Relaxed structures from a DFT study of interstitial O near the interface of orthorhombic Hf0.5Zr0.5O2(100) on amorphous Al2O3

They can include metastable forms and reference structures, such as a clean host or a free molecule. Learned potentials proposed many of the starting structures, and made any amorphous part.

A periodic cell (Al108Hf50O363Zr50, charge -2), relaxed in HSE06:
571
Lattice="11.3553 11.343 0 -11.2586 11.343 0 0 0 24.4208" pbc="T T T"
O -7.695 8.177 0.121
O 3.611 8.175 0.11
O -3.754 8.646 0.099
O 7.538 8.671 0.096
O -6.833 10.78 0.088
O 4.48 10.768 0.078
O 6.245 12.935 0.076
O -5.063 12.958 0.097
O -4.149 15.327 0.071
O 7.153 15.31 0.055
O 1.379 3.396 0.172
O -2.682 6.093 0.197
O 1.432 14.737 0.165
O -6.564 15.845 0.228
O 4.74 15.838 0.205
O -2.627 17.454 0.171
O -1.244 10.074 0.383
O 10.075 10.065 0.393
O -0.178 6.468 0.512
O -9.505 10.997 0.509
O 1.799 10.996 0.509
O -2.317 13.536 0.465
O 8.993 13.522 0.476
O -0.125 17.798 0.502
Zr 6.404 11.117 0.947
Zr -4.912 11.139 0.956
Zr 4.139 6.394 1.061
Zr -9.354 12.989 1.139
Zr 1.956 12.982 1.135
Zr 4.191 17.724 1.054
Zr -2.466 4.246 1.185
Zr -0.221 8.319 1.239
Zr -2.387 15.604 1.162
Zr -0.16 19.644 1.238
Hf 1.064 5.075 1.429
Hf 5.587 14.387 1.445
Hf 1.123 16.41 1.419
Hf -3.77 7.198 1.53
Hf -8.069 9.744 1.464
Hf 3.242 9.737 1.458
Hf -5.724 14.404 1.472
Hf -3.702 18.565 1.509
Hf -1.404 11.974 1.551
Hf 9.905 11.961 1.555
O 3.824 13.145 1.779
O -7.488 13.188 1.798
O -3.167 10.989 1.944
O 8.146 10.959 1.958
O -0.668 4.049 2.069
O 1.532 8.615 2.056
O -0.603 15.387 2.071
O 1.578 19.975 2.072
O -5.412 6.171 2.244
O 5.926 6.198 2.236
O -1.867 7.915 2.428
O 5.085 10.222 2.441
O -1.813 19.281 2.417
O 0.408 1.152 2.483
O 2.791 5.659 2.526
O -6.235 10.258 2.46
O 0.459 12.492 2.488
O 2.838 17.002 2.516
O -3.953 14.775 2.564
O 7.328 14.758 2.554
O -7.456 8.035 2.74
O 3.853 8.013 2.721
O -5.216 12.592 2.708
O 6.109 12.561 2.688
O 1.618 3.417 2.793
O -2.987 5.668 2.828
O -0.789 10.297 2.842
O 1.682 14.755 2.787
O -2.892 17.025 2.791
O -0.729 21.663 2.89
O 0.373 6.401 3.09
O -4.219 8.594 3.065
O 7.099 8.558 3.099
O -8.669 10.977 3.108
O 2.647 10.95 3.114
O 0.423 17.787 3.068
O -1.86 13.137 3.2
O 9.439 13.138 3.194
O -6.387 15.315 3.214
O 4.884 15.279 3.156
Zr -2.524 9.668 3.719
Zr 8.775 9.674 3.733
Zr -6.921 12.009 3.732
Zr 4.418 11.976 3.707
Zr -0.163 2.898 3.784
Zr 2.106 7.442 3.788
Zr -0.091 14.239 3.808
Zr 2.162 18.788 3.79
Zr -4.837 5.132 3.93
Zr -4.67 16.488 3.866
Hf 3.067 4.106 4.127
Hf -1.444 6.373 4.074
Hf 5.326 8.648 4.093
Hf -5.974 8.722 4.081
Hf -10.511 10.907 4.106
Hf 0.774 10.883 4.074
Hf -3.695 13.201 4.081
Hf 7.609 13.203 4.083
Hf 3.105 15.438 4.13
Hf -1.371 17.728 4.08
O 0.852 8.809 4.577
O -3.599 11.142 4.603
O 7.712 11.139 4.649
O -8.074 13.39 4.632
O 3.26 13.356 4.62
O 1.002 20.219 4.646
O -1.284 4.347 4.659
O 5.445 6.626 4.708
O -5.785 6.758 4.698
O -1.23 15.698 4.654
O 0.155 1.294 5.117
O 2.409 5.853 5.133
O -2.098 8.112 5.079
O -6.618 10.436 5.121
O 4.739 10.393 5.075
O 0.222 12.631 5.132
O 2.491 17.185 5.097
O -2.04 19.457 5.08
O -4.328 14.893 5.176
O 7.063 14.889 5.167
O 1.319 3.563 5.416
O -3.209 5.848 5.4
O -7.746 8.165 5.38
O 3.554 8.167 5.369
O -0.97 10.389 5.416
O -5.443 12.666 5.379
O 5.848 12.716 5.37
O 1.396 14.89 5.419
O -3.159 17.187 5.368
O 10.379 10.373 5.461
O 4.688 15.855 5.622
O -0.206 6.567 5.823
O -4.643 8.929 5.785
O 6.633 8.876 5.811
O 1.901 10.909 5.799
O -9.21 11.114 5.824
O -2.399 13.376 5.813
O 8.92 13.382 5.816
O -6.919 15.66 5.841
O -0.118 17.932 5.789
Zr -2.545 4.105 6.402
Zr 4.208 6.406 6.413
Zr -0.281 8.649 6.379
Zr -4.776 10.934 6.398
Zr 6.424 10.957 6.404
Zr 2.149 12.986 6.407
Zr -9.32 13.142 6.412
Zr -2.524 15.437 6.406
Zr 4.312 17.775 6.392
Zr -0.242 19.969 6.412
Hf 0.954 5.161 6.737
Hf -3.52 7.467 6.699
Hf -1.211 11.988 6.724
Hf 9.993 11.955 6.74
Hf -5.777 14.239 6.745
Hf 0.994 16.455 6.731
Hf -3.508 18.774 6.713
Hf -8.05 9.729 6.751
Hf 3.269 9.77 6.799
Hf 5.526 14.334 6.756
O 3.759 11.816 7.056
O 6.069 6.254 7.245
O -0.716 3.985 7.307
O -5.197 6.384 7.27
O 1.525 8.516 7.266
O -2.968 10.867 7.305
O 8.248 10.858 7.337
O -7.48 13.076 7.299
O 3.558 14.174 7.316
O -0.751 15.346 7.3
O 1.581 19.994 7.308
O 2.796 17.038 7.626
O 0.437 1.113 7.722
O 2.737 5.659 7.72
O -1.733 19.31 7.743
O -1.759 7.995 7.764
O -6.255 10.234 7.789
O 0.608 12.466 7.783
O -3.996 14.76 7.754
O 7.341 14.786 7.752
O 5.233 10.056 7.934
O -2.812 5.714 7.983
O 3.912 7.934 7.992
O -7.41 7.989 8.012
O -0.632 10.236 8.019
O -5.116 12.513 8.044
O 6.075 12.588 8.042
O -2.815 17.026 7.987
O 1.611 3.384 8.062
O -0.651 21.557 8.054
O 1.425 14.974 8.216
O 0.422 17.711 8.418
O 0.395 6.282 8.471
O 7.221 8.407 8.516
O -4.112 8.585 8.452
O -8.616 10.854 8.498
O -1.844 13.095 8.47
O 9.441 13.123 8.493
O -6.353 15.32 8.5
O 5.085 15.534 8.503
O 2.681 10.445 8.724
Zr -0.206 2.864 9.048
Zr -4.612 5.229 9.015
Zr 2.131 7.421 8.994
Zr 4.394 11.781 9.032
Zr -6.866 11.941 9.045
Zr -4.629 16.511 9.005
Zr 2.183 18.702 9.002
Zr -2.434 9.737 9.059
Zr 8.813 9.711 9.087
Zr -0.186 14.215 9.109
Hf 3.197 15.253 9.183
Hf -10.487 10.806 9.287
Hf -1.369 17.757 9.333
Hf 3.096 4.026 9.363
Hf -1.397 6.42 9.366
Hf -5.903 8.599 9.399
Hf 5.406 8.554 9.425
Hf 0.815 10.799 9.351
Hf -3.643 13.198 9.409
Hf 7.622 13.217 9.404
O 5.361 6.501 9.838
O 3.199 13.216 9.84
O -5.857 6.6 9.853
O 0.87 8.762 9.936
O 1.012 20.164 9.924
O -1.205 4.379 10.006
O -3.575 11.181 9.983
O 7.708 11.193 9.974
O -8.039 13.326 9.954
O -1.166 15.752 10.023
O 2.446 5.75 10.249
O 2.568 17.036 10.159
O 0.212 1.189 10.295
O -4.207 14.943 10.335
O 7.122 14.961 10.336
O -2.014 8.14 10.426
O 0.224 12.533 10.359
O -1.932 19.464 10.42
O -6.556 10.348 10.509
O -3.188 17.242 10.55
O -3.193 5.899 10.565
O 4.756 10.327 10.572
O -0.988 10.434 10.639
O 10.312 10.435 10.639
O 1.321 3.479 10.72
O -7.771 8.056 10.666
O 3.533 8.064 10.675
O -5.5 12.702 10.719
O 5.804 12.706 10.737
O 1.393 14.792 10.78
O -4.536 8.907 11.031
O 6.824 8.925 11.012
O -2.337 13.393 11.15
O -0.092 17.972 11.149
O -0.205 6.614 11.213
O -9.183 10.924 11.198
O 8.951 13.37 11.166
O -6.898 15.586 11.244
O 4.451 15.554 11.206
O 2.083 10.915 11.261
Zr -9.373 12.898 11.52
Zr 1.933 12.914 11.537
Zr 4.097 6.28 11.643
Zr 4.167 17.587 11.589
Zr -0.179 20.101 11.636
Zr -2.661 4.161 11.654
Zr -0.258 8.752 11.667
Zr -4.779 10.867 11.699
Zr 6.53 10.886 11.707
Zr -2.629 15.519 11.651
Hf 0.804 5.058 11.878
Hf 0.867 16.394 11.857
Hf -3.439 7.421 11.967
Hf -3.372 18.771 11.959
Hf -7.906 9.531 12.112
Hf 3.392 9.54 12.131
Hf -1.225 11.973 12.168
Hf 10.067 11.959 12.164
Hf -5.938 14.076 12.218
Hf 5.389 14.086 12.22
O 5.902 6.876 12.333
O -5.401 6.819 12.355
O -0.839 4.126 12.664
O 2.344 5.933 12.743
O -2.862 10.695 12.709
O 8.451 10.693 12.718
O -0.792 15.49 12.654
O 2.413 17.277 12.7
O 1.496 8.539 12.81
O -7.846 13.326 12.77
O 3.476 13.326 12.758
O 1.561 19.882 12.792
O 0.395 1.648 12.923
O 0.449 12.987 12.955
O -4.165 14.734 12.956
O 7.165 14.728 12.967
O -2.98 5.713 13.109
O -1.638 8.091 13.147
O -0.202 10.359 13.131
O -2.94 17.059 13.099
O -1.57 19.431 13.124
O -0.134 21.698 13.114
O -6.101 9.804 13.198
O 5.213 9.782 13.219
O -5.153 12.261 13.213
O 6.163 12.251 13.229
O -7.486 7.711 13.436
O 3.811 7.707 13.447
O -3.923 8.264 13.836
O 7.404 8.253 13.842
O -1.866 1.975 13.916
Al -0.332 2.982 13.947
O 1.37 3.875 13.931
Al -5.681 7.794 13.892
Al 5.632 7.827 13.886
O -8.433 10.442 13.901
O 2.875 10.437 13.922
O -1.829 13.341 13.892
Al -0.286 14.343 13.938
O 1.426 15.223 13.925
Al 2.168 18.509 14.03
Al 2.102 7.169 14.057
Al -2.63 9.515 14.074
Al 8.688 9.511 14.076
O 4.462 15.148 14.146
Al 2.888 2.902 14.197
Al 1.2 9.918 14.197
Al 2.944 14.246 14.188
O -6.854 15.149 14.151
Al 1.255 21.256 14.189
Al -3.345 14.078 14.35
Al 7.975 14.065 14.362
O 0.306 6.382 14.494
O 0.368 17.725 14.469
Al -3.622 5.737 14.747
Al -3.578 17.098 14.741
Al -1.076 18.701 14.731
O -5.371 6.081 14.81
O 5.929 6.088 14.787
Al -1.138 7.36 14.751
Al -4.854 11.667 14.834
Al 6.458 11.662 14.849
Al -7.084 9.944 14.997
Al 4.225 9.941 15.015
Al 4.473 5.186 15.203
Al 4.524 16.523 15.202
O 1.58 8.431 15.305
O 7.791 10.545 15.272
O -3.519 10.552 15.268
O 1.637 19.769 15.287
O -3.211 4.136 15.42
Al 0.962 4.969 15.41
O 2.754 5.824 15.371
O -1.276 9.055 15.419
O -3.17 15.491 15.406
Al 1.019 16.319 15.397
O 2.81 17.167 15.352
O -1.219 20.394 15.403
O -6.029 8.521 15.496
O 5.28 8.518 15.505
O -4.245 13.147 15.487
O 7.062 13.144 15.5
O -0.501 3.872 15.596
O -10.526 10.97 15.64
O 0.781 10.973 15.648
O -8.905 13.432 15.559
O 2.418 13.429 15.551
O -0.452 15.228 15.585
O -2.393 6.602 15.746
O -2.33 17.944 15.734
O -6.232 11.314 15.808
O 5.078 11.311 15.821
O -8.057 9.93 16.524
O 3.252 9.925 16.539
Al -9.593 12.233 16.511
Al 1.721 12.238 16.508
Al -0.283 9.958 16.594
Al -1.892 15.343 16.643
Al -0.234 21.298 16.586
Al -1.937 3.989 16.66
Al 2.265 19.98 16.943
O 4.448 4.906 16.959
Al -5.181 8.15 17
Al 6.129 8.147 17.006
Al 2.212 8.639 16.959
Al -3.084 10.303 16.96
Al 8.223 10.3 16.964
O 4.493 16.243 16.958
O 1.164 5.227 17.233
Al -3.922 13.33 17.181
Al 7.383 13.331 17.193
O 1.217 16.576 17.223
O -2.222 2.327 17.281
O -3.447 8.632 17.338
O 7.865 8.627 17.337
O -2.171 13.677 17.26
O -4.658 6.464 17.444
O -1.481 10.907 17.448
O 9.826 10.898 17.446
O -4.603 17.802 17.432
Al 2.918 5.662 17.48
Al -6.96 10.995 17.491
Al 4.349 10.993 17.5
Al 2.969 17.007 17.48
Al -2.751 6.878 17.679
O 0.532 12.734 17.748
Al -2.696 18.22 17.67
O 0.478 1.381 17.754
O 3.083 7.38 17.787
O 0.719 9.165 17.823
O -3.939 11.641 17.762
O 7.366 11.637 17.763
O 3.135 18.724 17.779
O 0.77 20.503 17.811
O -5.959 9.416 17.935
O 5.354 9.413 17.942
O -8.469 11.964 17.859
O 2.84 11.967 17.86
O -4.805 14.573 17.866
O 6.499 14.572 17.884
Al -5.315 16.202 17.91
Al 5.988 16.205 17.914
O -2.316 5.078 17.994
O -2.268 16.421 17.986
Al -1.187 1.199 18.199
Al -1.134 12.557 18.179
O -0.979 7.148 18.269
O -0.928 18.49 18.265
Al 0.209 5.847 18.603
Al 0.262 17.189 18.597
O -6.196 11.655 18.994
O 5.113 11.651 19
Al -9.615 12.419 19.177
Al 1.691 12.416 19.175
O 3.102 5.337 19.306
Al 0.042 8.332 19.318
O 3.149 16.681 19.303
Al 0.094 19.676 19.31
O 1.208 6.99 19.498
Al -4.373 11.447 19.472
Al 6.937 11.445 19.473
O 1.259 18.334 19.493
Al -6.315 9.209 19.617
Al 4.996 9.206 19.624
O -3.325 6.803 19.732
O -5.395 16.275 19.678
O 5.908 16.28 19.681
O -3.277 18.144 19.726
O -1.123 2.091 19.771
O 1.666 2.832 19.757
O -0.462 4.721 19.779
Al 3.049 7.234 19.77
O -8.09 9.193 19.843
O 3.22 9.191 19.848
O -1.083 13.429 19.76
O 1.714 14.173 19.752
O -0.413 16.059 19.767
Al 3.099 18.581 19.767
O -6.32 7.471 19.874
O 4.989 7.467 19.873
Al -2.27 5.134 19.967
O -10.78 11.18 19.988
O 0.523 11.179 19.985
Al -2.222 16.475 19.957
O -1.477 8.897 20.147
O -2.523 11.495 20.069
O 8.799 11.499 20.052
O -1.425 20.241 20.141
Al 3.087 15.219 20.25
O -3.188 3.692 20.313
Al 3.038 3.877 20.257
O 4.487 14.176 20.34
O -3.14 15.034 20.314
Al 0.068 3.184 20.415
Al -5 6.457 20.352
Al 6.309 6.453 20.35
O -4.918 10.022 20.365
O 6.399 10.019 20.364
Al -6.815 12.421 20.445
Al 4.486 12.42 20.444
O -4.471 12.979 20.36
O 6.845 12.974 20.361
O -6.819 14.18 20.352
Al 0.113 14.522 20.404
O -8.495 11.877 20.506
O 2.808 11.876 20.505
Al -4.988 14.724 20.502
Al 6.32 14.721 20.487
Al -2.679 13.302 20.64
Al 8.635 13.305 20.64
Al -1.073 10.59 20.669
Al 10.241 10.588 20.67
Al -9.252 10.233 20.751
Al 2.05 10.232 20.752
O 0.822 8.931 20.98
O 0.873 20.277 20.975
Al -2.401 7.694 21.161
Al -2.35 19.035 21.151
O -1.992 5.985 21.577
O -1.936 17.329 21.565
O 3.033 7.166 21.811
O 3.083 18.513 21.811
O 2.492 4.296 21.944
O 2.542 15.636 21.936
O -3.573 8.715 22.034
O 7.739 8.706 22.032
O -6.269 11.639 21.969
O 5.038 11.639 21.965
O 0.196 2.757 22.126
O -4.889 6.259 22.089
Al -4.999 10.294 22.12
Al 6.309 10.299 22.116
O 0.246 14.097 22.116
O -4.84 17.598 22.086
O -5.014 14.871 22.307
O 6.288 14.866 22.292
Al 0.26 8.113 22.421
O -8.526 10.09 22.418
O 2.78 10.09 22.417
O -1.019 10.562 22.418
O 10.29 10.556 22.421
O -2.528 13.408 22.402
O 8.782 13.405 22.403
O 0.513 17.701 22.441
Al 0.315 19.459 22.416
O 0.46 6.356 22.452
O -6.013 8.885 22.568
O 5.294 8.886 22.554
Al 2.169 17.245 22.65
Al 2.118 5.904 22.659
Al -7.716 8.549 22.815
Al 3.592 8.549 22.807
Al 1.769 2.981 22.924
O -1.454 7.981 22.897
Al 1.82 14.321 22.916
O -1.398 19.325 22.892
Al -4.71 7.78 23.127
Al 6.593 7.781 23.115
Al -7.633 11.484 23.107
Al 3.676 11.481 23.106
Al -1.257 5.992 23.316
Al -1.201 17.342 23.297
Al -1.139 2.473 23.433
Al -2.478 9.573 23.422
Al 8.839 9.576 23.413
O -3.901 10.857 23.411
O 7.421 10.861 23.393
O -8.546 12.944 23.384
O 2.761 12.94 23.377
Al -1.086 13.816 23.42
Al 7.355 13.842 23.413
Al -3.942 13.854 23.433
Al -5.206 16.333 23.423
Al 6.1 16.326 23.413
O -1.284 4.221 23.794
O 0.795 8.941 23.84
Al 0.224 10.677 23.829
O -1.227 15.568 23.78
O 0.853 20.279 23.84
Al 0.28 22.017 23.836
O -0.19 1.094 24.239
O -0.143 12.442 24.237
O -5.386 6.684 24.345
O 5.917 6.691 24.338
O 2.417 5.831 24.384
O 2.465 17.171 24.374
